DFT results

scandium platinum arsenide (ScPt5As) in P4/mmm, no. 123
functional: r²SCAN
bulk modulus B0: 207 GPa

MgCo2Zn3Si2 in P3m1
functional: r²SCAN
formation enthalpy: -0.20 eV per atom